Computed values

Formula & Space group & Theory & Magnetic moment [μB per atom] \\
\hline
FePt₃Cu₂ & P4/mmm & WC & 0.66 \\